Formula & Space group & Theory & Cell volume per atom [Å³/atom] \\
\hline
K10Cd4Si4S17 & R3c & r2SCAN+rVV10 & 26.8 \\